Simulation summary

PBEsol gives the band of the O-H stretch of weakly hydrogen-bonded OH bonded to Si (the higher in wavenumber of 2 such; 2 modes per cell) at the reacting site after the step O-H* + HfCp2Me2 → O-Hf(C5H5)2Me* + CH4 on SiO2(101) (α-cristobalite, 4.9 single silanols/nm²) (1.6 nm² cell) (remark: the product may have lower forms) an average length of the bonds undergoing the stretching vibration of 0.980 Å.